DFT results

Compound, Symmetry, Method, Calculated band gap [eV]
Bi1 Ga1 Ni2 Ti2, "I4̄2d, tetragonal", HSE06 hybrid DFT, 0.59